[HSE06] VTaGe4 in C2/m, at 5 GPa: computed band gap E_g = 0.00 eV
[evGW0@r²SCAN] orthorhombic-II HfO2, +2.4% biaxial strain in the (001) plane: computed band gap E_g = 5.03 eV; vs experimental value: HfO2 (phase not stated): band gap = 6.0 eV (gate oxide)
[r2SCAN] InGaAl2P4 in Cm, -4.5% biaxial strain in the (001) plane, other dimensions held: computed band gap E_g = 1.38 eV
[r2SCAN] TiNb5 in Cmmm: computed band gap E_g = 0.00 eV
[N12-SX] Fr5CuO2Se in P4/mmm: computed band gap E_g = 1.56 eV
[GW (G₀W₀@HSE06)] AlBN2 in Pc, +1% uniaxial strain along [001]: computed band gap E_g = 4.43 eV
[HSE06] V3Ni2 in I4/mmm, +2% uniaxial strain along [001]: computed band gap E_g = 0.00 eV
[HSE06] CdPbTe2 in R3m: computed band gap E_g = 1.25 eV